{"formula": "Rb2B11C", "sg": "P4mm", "case": "neutral rubidium vacancy", "xc": "r2SCAN meta-GGA", "total magnetic moment difference (cell with one vacancy minus perfect cell) [μ_B]": 0.00}